DFT results

With r2SCANh, we obtain for NaC2O2 (P21/c) a calculated largest energy gap near the Fermi level of 3.821 eV and a calculated occupied-unoccupied gap of 3.821 eV.
Calculations on the Ti-Ga compound Ti3Ga (Pmmn) with HSE06 (remark: doubtful: it includes the strain energy of another functional's geometry) yield an enthalpy of formation of -0.34 eV/atom.